Simulation summary

## K2TiTeS2 (001) surface (space group Cmcm)
r2SCAN results
adsorption energy of the undissociated H2 molecule with the r²SCAN meta-GGA: -0.06 eV